| formula | symmetry | theory | net moment [μB per atom] |
|---|---|---|---|
| Ta4Ru3Pd2 | I4/mmm | DFT (r2SCAN) | 0.0 |